{"formula": "VPtGa", "sg": "Cmcm", "xc": "MACE-MPA-0 (machine-learned potential)", "Voigt–Reuss–Hill shear modulus [GPa]": 42.95, "Young's modulus (Voigt–Reuss–Hill average) [GPa]": 118.5, "Poisson's ratio ν_H in the Hill approximation": 0.380, "isotropic aggregate V_P [km s⁻¹]": 4.301, "polycrystalline shear wave velocity [km s⁻¹]": 1.893, "Debye temperature from elastic constants [K]": 260.4}
{"formula": "BaMn2Si2", "sg": "I4/mmm", "xc": "MACE-MPA-0 (machine-learned potential)", "remark": "doubtful: it relaxed to a cell whose proportions differ from the given one's by over 8%", "Voigt–Reuss–Hill shear modulus [GPa]": 22.74, "Young's modulus (Voigt–Reuss–Hill average) [GPa]": 60.36, "Poisson's ratio ν_H in the Hill approximation": 0.327, "isotropic aggregate V_P [km s⁻¹]": 4.236, "polycrystalline shear wave velocity [km s⁻¹]": 2.148, "Debye temperature from elastic constants [K]": 262.1}
{"formula": "W4CoGaS8", "sg": "F-43m", "xc": "MACE-MPA-0 (machine-learned potential)", "Voigt–Reuss–Hill shear modulus [GPa]": 60.07, "Young's modulus (Voigt–Reuss–Hill average) [GPa]": 159.9, "stiffness matrix element C11 [GPa]": 234.5, "stiffness matrix element C12 [GPa]": 119.7, "stiffness matrix element C44 [GPa]": 61.92, "Poisson's ratio ν_H in the Hill approximation": 0.331}
{"formula": "Hg2SiTe4", "sg": "I-42m", "xc": "AM05", "Voigt–Reuss–Hill shear modulus [GPa]": 13.51, "Young's modulus (Voigt–Reuss–Hill average) [GPa]": 34.63, "stiffness matrix element C11 [GPa]": 41.07, "stiffness matrix element C12 [GPa]": 15.38, "stiffness matrix element C13 [GPa]": 22.54}